Computed values

DFT (PBEsol) gives InAl2GaPSb3 [Cm] a B_0 of 56 GPa.
Hartree-Fock predicts that TlCd2BO3BrCl [R3] has a B_0 of 25 GPa.
PET-OMAD-S (machine-learned potential) gives HfIrCu2 [P4/mmm] a B_0 of 181 GPa.
DFT (PBEsol) predicts that Ba2MnZn2P2O2 [I4/mmm] has a B_0 of 72 GPa.
PET-OMAD-S (machine-learned potential) gives Mg2Cd2Se3Te [Cm] a B_0 of 55 GPa.
DFT (PBEsol) gives Sc2Mn3Fe [R-3m] a B_0 of 171 GPa.
HSE12s gives Hf2MnAu [P4/mmm] a B_0 of 158 GPa.
DFT (PBEsol) predicts that Ba3As2Sb [P-62m] has a B_0 of 35 GPa.
MACE-MPA-0+D3(BJ) (machine-learned potential) predicts that In2LuAlSe2S4 [P1] has a B_0 of 74 GPa.
DFT (PBEsol) predicts that Pd3In2 [I4/mmm] has a B_0 of 147 GPa.
GFN1-xTB (tight binding) predicts that InGa4P5 [I-4] has a B_0 of 72 GPa.
PET-MAD-S 1.6 (machine-learned potential) predicts that LaRu2SiAs [I4mm] has a B_0 of 103 GPa.
PET-MAD-S 1.6 (machine-learned potential) gives Sc4HfRu [P4/mmm] a B_0 of 63 GPa.
PET-OMat-S+D3(BJ) (machine-learned potential) predicts that KCaCoH6 [F-43m] has a B_0 of 40 GPa.
PET-OMAD-S (machine-learned potential) gives In2AlGa3P6 [P1] a B_0 of 74 GPa.
DFT (PBEsol) predicts that RbNaLi2S2 [P4mm] has a B_0 of 25 GPa.
MACE-MPA-0 (machine-learned potential) gives LaY3C8 [Immm] a B_0 of 103 GPa.
DFT (PBEsol) gives CsRbBi2S4 [C2] a B_0 of 15 GPa.
Stillinger-Weber (force field) gives Cd3HgSTe3 [R3m] a B_0 of 47 GPa.
PET-OMat-S (machine-learned potential) gives LuScV2O8 [I-4] a B_0 of 152 GPa.
EAM (force field) gives Ta2W2Cu [I4/mmm] a B_0 of 185 GPa.
DFT (PBEsol) predicts that CsTlInNbTe4 [I222] has a B_0 of 17 GPa.
DFT-LDA gives SrMg5 [F-43m] a B_0 of 33 GPa.
PET-OMat-S (machine-learned potential) predicts that InB3As2Sb2 [C2] has a B_0 of 84 GPa.
HSE06 hybrid DFT gives BaRhCoSb2 [I-4m2] a B_0 of 58 GPa.
DFT (PBEsol) predicts that Ti4InC2Se [P-6m2] has a B_0 of 153 GPa.
PET-OMat-S (machine-learned potential) predicts that Na2HgTe [Fm-3m] has a B_0 of 21 GPa.
DFT (PBEsol) predicts that Ti6PtAg [Pm-3] has a B_0 of 152 GPa.
PET-OMat-S (machine-learned potential) predicts that SrAs2 [P21/m] has a B_0 of 40 GPa.
DFT (PBEsol) gives CuNO3 [R-3c] a B_0 of 80 GPa.
DFT-LDA gives AlGa2PSb2 [I-4m2] a B_0 of 64 GPa.
PET-OMat-S (machine-learned potential) gives KCdP [P-6m2] a B_0 of 29 GPa.